DFT results

Crystal, Symmetry, System, Theory, Result
MoN, P3m1, "Mo-site Sn (SnMo), 1 in 18", PET-OMat-S (machine-learned potential), substitution energy 3.66 eV
AgSbSe₃, C2/m, "(100) slab, 20.4 Å film", HSE06, electronic density of states near the Fermi level (within about 0.2 eV) 0.434 states/eV per atom